Calculations on Pt8Sn (I4/mmm) with HSE03 yield a density of states within about 0.2 eV of the Fermi level of 0.816 states/eV per atom.
With DFT-r2SCAN, we obtain for HfVCS (P-6m2, No. 187) a volume of 13.1 Å³ per atom.
With DFT-PBEsol, we obtain for GdAgGa2Al (I-4m2, No. 119) a density of 7.653 g/cm³, a mean distance to the nearest neighbour of 2.621 Å, a lattice constant a of 4.124 Å, a lattice constant c of 11.01 Å and a mean distance from the Gd site to its 16 nearest neighbours of 3.296 Å.
With PET-OMat-S (machine-learned potential), we obtain for WMoGe2Si2 (Amm2, No. 38) an energy of formation of -0.19 eV per atom.
Calculations on ZrZnAl2 (P4/mmm, No. 123) (cell parameters taken from ZrAuAl2) with DFT-HSE06 (remark: without LO-TO splitting) yield a top optical phonon of 312 cm⁻¹.
Calculations on Ti3B2 (P4/mbm, No. 127) (cell parameters taken from V3B2) with HISS yield a density of states within about 0.2 eV of the Fermi level of 0.663 states/eV per atom.
Calculations on RbInO2 (R3m, No. 160) with DFT-PBEsol yield an elastic constant C33 of 184.9 GPa, an elastic constant C44 of 24.27 GPa, a Poisson's ratio (Hill average) of 0.303, a longitudinal speed of sound in a polycrystal of 4.869 km/s, a transverse speed of sound in a polycrystal of 2.588 km/s and an elastic Debye temperature of 345.5 K.
With DFT-r2SCAN, we obtain for Ba2Zn3 (Immm) a density of states within about 0.2 eV of the Fermi level of 0.613 states/eV per atom, a Drude plasma energy (mean over directions) of 3.284 eV and a resistivity times mean free path, ρλ (mean over directions) of 23.10 10⁻¹⁶ Ω m².
Calculations on Mg3Zr (P-6m2, No. 187) with DFT-HSE06 yield a density of states within about 0.2 eV of the Fermi level of 0.517 states/eV per atom and a mean Fermi velocity of 4.441 10⁵ m/s.
Calculations on TiZr2S3Se3 (P3m1, No. 156) with GLLB-SC yield a hole mass (harmonic mean over directions) of 0.276 m_e.
With DFT-r2SCAN, we obtain for half-Heusler TiPtGe (F-43m, No. 216) (-0.8% (001) biaxial strain) a density of 10.01 g/cm³, a mean distance to the nearest neighbour of 2.571 Å, a shortest distance from Pt to its first shell of neighbours of 2.571 Å, a longest distance from Pt to its first shell of neighbours of 2.571 Å and a strain normal to the (001) plane of 0.989 %.
Calculations on Ti3Cd (P63/mmc, No. 194) with HSE03 yield a density of states within about 0.2 eV of the Fermi level of 1.264 states/eV per atom.
Calculations on Mg2HfO4 (C2/m, No. 12) with DFT-PBEsol (remark: without LO-TO splitting) yield a top optical phonon of 725 cm⁻¹.
With DFT-PBEsol, we obtain for TiSiC2 (P-4m2, No. 115) a mean electron mass of 0.50 electron masses.
Calculations on FrRbAg2Te2 (P-3m1) (at 1.5 GPa) with HLE16 yield a calculated band gap of 1.76 eV.
Calculations on RhCuTe4 (P2/m, No. 10) (under uniaxial strain of -1.6% in the [100] direction) with DFT-r2SCAN yield a lattice constant a of 5.325 Å, a lattice constant b of 3.987 Å, a lattice constant c of 7.204 Å, a density of 7.349 g/cm³, a mean distance to the nearest neighbour of 2.624 Å and a shortest distance from Cu to its first shell of neighbours of 2.586 Å.